Calculated properties

r2SCAN+rVV10 predicts that the band of the bend of OH bonded to In and Si (one mode per cell) at the reacting site after the step In-O-H* + HfCl4 → In-O-HfCl3* + HCl (earlier: InMe3 binds at O-H and loses Me as CH4, then H2O replaces the grafted group's Me with OH, releasing CH4 (twice)) on low-cristobalite SiO2(101) (single-silanol coverage: 4.9 nm⁻²) (1.6 nm² cell) (remark: not checked against measurements; the product may have lower forms) has an IIR per cell (E ⊥ surface) of 33 km/mol.

PBEsol on rescaled r2SCAN geometries gives B trapped at a vacancy of N in Ta2N (space group P-31m) (the lowest of the inequivalent N sites, B next to 6 Ta, including the vacancy's formation, B taken from B2H6 with release of H2, removed N referred to the pure element) (remark: not checked against measurements) a solution energy without ZPE correction of 1.62 eV and a heat of solution with the ZPE correction calculated in r2SCAN of 1.32 eV.

PBEsol ΔSCF on r2SCAN+rVV10 geometries gives an N atom (in C5H16NSi, which has no bond to the surface; bonded to H, 2 C and Si; donating an H bond to S) of reacted SiMe3(NMe2) (turned into C5H16NSi (with H from the slab, with no bond to the surface)) on zinc-blende ZnS(110), with one H2S for each top Zn, a third of them split into SH and H (coverage 0.82 per nm²) (remark: its lab check passed, but had no case like this; the surface is metastable, as it has a lower form; other products may be lower) a N 1s binding energy (referenced to the vacuum level of the adsorbate-free surface, calibrated to one measured line) of 406.31 eV.

r2SCAN+rVV10 gives the reaction Hf-O + H2S → Hf-SH + H-O of one molecule with one Hf-O bond in amorphous phase of HfO2 (at one 2.12 Å bond picked for a low transition state, with the attacked Hf bonded to 7 O, and the leaving O to 3 Hf at angles of 103° and 141° to the bond) (remark: this method missed its lab check on reaction energies; a learned potential made the glass; other bonds change too; the search is unsure in glasses with a metal; the attacked bond doesn't fully break) a Gibbs free energy of reaction at 25 °C with each gas at 1 bar of 1.28 eV, a Gibbs free energy of reaction at 400 °C with each gas at 1 bar of 1.94 eV and a Gibbs free energy of reaction at 900 °C with each gas at 1 bar of 2.79 eV.